First-principles data

We ran r²SCAN on Pd$_3$B(011) surface (space group P2$_1$/c) and found that its work function is 4.47 eV.